Computed values

Q: What does r2SCAN+rVV10 give for Sn$_2$O$_4$Se in Cm, no. 8?
A: The ΔE$_f$ is -1.62 eV/atom.

Task: estimate the r2SCAN+rVV10 result for YZnAsO in P4/nmm.
Answer: ΔE$_f$ -2.06 eV/atom